| crystal | case | theory | remark | result |
|---|---|---|---|---|
| isolated N⁰–Bi⁰ atom pair | minimum-energy electronic state among those found | scalar-relativistic r2SCAN | - | highest occupied molecular orbital energy at a separation of 0.5 Å -2.31 eV; highest occupied molecular orbital energy at a separation of 0.6 Å -2.80 eV; highest occupied molecular orbital energy at a separation of 0.7 Å -1.75 eV; highest occupied molecular orbital energy at a separation of 0.8 Å -2.29 eV; highest occupied molecular orbital energy at a separation of 0.9 Å -2.65 eV; highest occupied molecular orbital energy at a separation of 1 Å -2.86 eV |
| H₂O₂ on Mo(110) precovered with 0.5 ML O in threefold hollow sites, (2×1) cell | non-dissociative adsorption, θ = 0.89 nm⁻² | r2SCAN+rVV10 | at best metastable, as a reacted form is lower in r2SCAN+rVV10 | shortest O-Mo bond length between adsorbate and surface 2.37 Å; closest H···O hydrogen-bonding contact from adsorbate O-H to the acceptor O 2.17 Å; largest change in d(O–O) from the free to the adsorbed molecule 0.019 Å; largest change in O–H bond distance upon adsorption 0.014 Å |
| gaseous Hf(OtBu)2 | name: bis(tert-butoxo)hafnium | r2SCAN-D4//ωB97X-D3(BJ) | not checked against measurements | IE_v 5.97 eV; adiabatic ionization energy 5.48 eV; electron affinity (adiabatic) 0.48 eV; vertical electron detachment energy of the anion 0.84 eV |
| reaction Ru(C2H5)Cp(CO)2(g) + 2 H2(g) → Ru(s) + 7/2 C2H4(g) + 2 CO(g) | - | optB88-vdW//rev-vdW-DF2 | this method missed its lab check, putting depositions too far uphill | reaction energy without zero-point or thermal corrections 2.42 eV; Gibbs free energy of reaction at 200 °C and 1 bar partial pressure of each gas 0.34 eV; Gibbs free energy of reaction at 300 °C and 1 bar partial pressure of each gas -0.10 eV; Gibbs free energy of reaction at 400 °C and 1 bar partial pressure of each gas -0.53 eV |
| antiparallel bilayer of MoSe2 on WSe2 midway between AbA BaB and AbA CbC stacking | sites labeled bottom to top, uppercase for anions and lowercase for cations, strained to the same lattice parameter | HSE06-D3(BJ) on r2SCAN+rVV10 geometries | not checked against measurements | electrostatic potential difference (vacuum above minus vacuum below) -23.7 mV |
| non-crystalline SiO₂ with 4.1 surface OH groups per square nanometer | reaction [C5H13O2Si]* + Ru(dmbd)(CO)3 → [C5H13O2Si]Ru(dmbd)(CO)2* + CO (Ru(dmbd)(CO)3 = tricarbonyl(2,3-dimethylbutadiene)ruthenium) at a full inhibitor layer of trimethoxy(propyl)silane (bound by Si(nPr)(OMe)3 + H* → SiC5H13O2* + CH4O; 2.8 per nm²), less one molecule per cell,, 1.45 nm² supercell, gas pressure 10 Pa | transition-state theory on r2SCAN+rVV10 | not checked against measurements; an unconfirmed saddle; one patch of a glass that a learned potential made; the slab has a lower form; with estimated vibrations | activation energy of the reaction from the adsorbed state, from the local Arrhenius slope at 250 °C 2.05 eV; log10 of the frequency factor for reaction of the adsorbed molecule in s⁻¹ at 250 °C 11.1; log10 of the rate constant from the adsorbed state in s⁻¹ at 250 °C -8.7; log10 k_r (reverse reaction, k_r in s⁻¹) at 250 °C 11.4; log10 of the probability of reaction per gas-surface collision at 250 °C -19.5 |
| the gas-phase reaction Sn(OEt)4 + HF → SnF(OEt)3 + EtOH | - | transition-state theory on ωB97M(2)//PBE0-D3(BJ) | not checked against measurements; the saddle lies below the separated products; the reactants first form a complex; the barrier from the reactants' complex may be much higher | log10(k′/s⁻¹), with k′ the pseudo-first-order rate constant at 100 Pa co-reactant and 200 °C 5.6; log10(k′/s⁻¹), with k′ the pseudo-first-order rate constant at 100 Pa co-reactant and 300 °C 5.1; log10(k′/s⁻¹), with k′ the pseudo-first-order rate constant at 100 Pa co-reactant and 400 °C 4.7 |
| O₃(ads) on Cl-precovered Rh(111) with an Cl areal density of 4.0 × 10^14 cm⁻² | 1.01 nm² of surface per periodic cell | r2SCAN+rVV10//rev-vdW-DF2 | the same calculation in rev-vdW-DF2 missed its lab check on clean surfaces; an adsorbed state may be short-lived; it may split as it lands; the slab's lower magnetic state isn't used | adsorption energy E_ads (negative = bound) -2.83 eV |
| bare W(110) | reaction [C4H10O3P]H* + Hf(NEtMe)4 → [C4H10O3P]Hf(NEtMe)3* + HNEtMe (Hf(NEtMe)4 = tetrakis(ethylmethylamido)hafnium) at a full inhibitor layer of butylphosphonic acid (bound by BuPO3H2 → PC4H10O3* + ½ H2; 5.4 per nm²), less one molecule per cell,, 1.48 nm² cell | optB88-vdW//r2SCAN+rVV10 | not checked against measurements; a chelated product may be lower; a product has no bond to the surface, and might desorb; the reference layer relaxed to a lower form; the separated products may be too high | reaction energy including product desorption, relative to the separated reactants -0.26 eV |
| (-201)-oriented freestanding β-Ga₂O₃ (C2/m) film 6 cation layers thick | indexing cell 12.2 × 3.0 × 5.8 Å, biaxial strain: -2%, adsorbates: none | one-shot HSE06 on r2SCAN+rVV10 orbitals and geometries | not checked against measurements; the k-mesh can miss a band edge | electron affinity measured from the bulk E_C to the mean of the two surface vacuum levels 4.97 eV |
| gas-phase reaction Ag(NEtMe) → AgH + MeN=CHMe | - | transition-state theory on ωB97M-V//PBE0-D3(BJ) | not checked against measurements | log10 of the HPL rate constant k∞ in s⁻¹ at 200 °C -2.0; log10 of the HPL rate constant k∞ in s⁻¹ at 300 °C 0.7; log10 of the HPL rate constant k∞ in s⁻¹ at 400 °C 2.6 |
| bare Cu(100) surface | ordered monolayer of the alkyne C20H38 (R-C≡CH → RCC* + ½ H2, R = octadecyl), surface density 4.51 molecules per nm², 2 in each cell | r2SCAN+rVV10 on rev-vdW-DF2 geometries | not checked against measurements | SAM formation energy per molecule vs the unfunctionalized surface and gas-phase precursor (negative if exothermic) -2.83 eV; substrate workfunction (WF) before SAM deposition 4.65 eV |
| aqueous conversion of [Zn(C3H3O4)(H2O)5]⁺ (octahedral, singlet, ligand bound by 1 carboxyl O, protonated at carboxyl O) to [Zn(C3H3O4)(H2O)4]⁺ (trigonal bipyramidal, singlet, ligand bound by 1 carboxyl O, protonated at carboxyl O) | balanced by liquid water; ligand, in any protonation state: malonate | LC-ωPBE-D3(BJ)/SMD//B3LYP-D4 with no outer waters | not checked against measurements | standard ΔG at 25 °C 1.6 kJ/mol |
| loss of one Cl atom from adsorbed MoCl₅ to the surface, forming MoCl₄* and Cl*, on Si-terminated Mo₅Si₃(110) | - | harmonic transition-state theory on rev-vdW-DF2 | this method missed its lab check on barriers; a bond is so stretched that an adsorbate may be little more than its pieces; it probably has a faster way to split | log10 of the reverse reaction rate per site in s⁻¹ at unit coverages and 300 °C 1.2 |
| gas-phase elimination of an atomic chlorine anion from GaFCl₂⁻ to leave GaFCl | - | ωB97M-V//ωB97X-D3(BJ) | not checked against measurements | E_diss at 0 K 2.41 eV |
| amorphous Si3N4 with 4.3 NH2 and 4.3 NH per nm² | reaction N-H* + MoO2Cl2 → N-MoO2Cl* + HCl at a full inhibitor layer of methanesulfonic acid (bound by MeSO3H + NH2* → CH3SO3* + NH3; 3.4 per nm²), 1.16 nm² cell, gas at 10 Pa | transition-state theory on rev-vdW-DF2//r2SCAN+rVV10 | not checked against measurements; its edge-sharing tetrahedra may be unusually reactive; one patch of a glass that a learned potential made; the slab has a lower form; with estimated vibrations | activation energy of the reaction from the adsorbed state, from the local Arrhenius slope at 400 °C 1.76 eV; log10 of the rate constant from the adsorbed state in s⁻¹ at 400 °C 0.1; log10 k_r (reverse reaction, k_r in s⁻¹) at 400 °C 5.7; log10 of the probability of reaction per gas-surface collision at 400 °C -13.3 |